First-principles data

We ran r2SCAN-L on AsSb3P2 in Cm, #8 (remark: doubtful: it includes the strain energy of another functional's geometry) and found that its AsP5–AsSb5 mixing energy (Cm endmembers as reference) is 30.93 meV/atom.